When Cu2MgS2Se2Si (space group Fmm2, #42) is calculated with r2SCAN, the one-dimensional r.m.s. amplitude of vibration of copper atoms at 298 K is 0.128 angstrom, the one-dimensional r.m.s. amplitude of vibration of magnesium atoms at 298 K is 0.118 angstrom, the one-dimensional r.m.s. amplitude of vibration of silicon atoms at 298 K is 0.087 angstrom, the one-dimensional r.m.s. amplitude of vibration of selenium atoms at 298 K is 0.097 angstrom and the one-dimensional r.m.s. amplitude of vibration of sulfur atoms at 298 K is 0.096 angstrom.

When Nb on Mo's site in ZnMoTeO6 (space group P21212) (in the growth that favours it most) is calculated with r2SCAN+rVV10 with HSE06 band edges, the formation energy for EF in the middle of the band gap is 1.19 eV.